{"compound": "B1 zirconium mononitride", "method": "rSCAN", "density of states within about 0.2 eV of the Fermi level [states/eV per atom]": 0.325, "mean Fermi velocity [10⁵ m/s]": 10.43}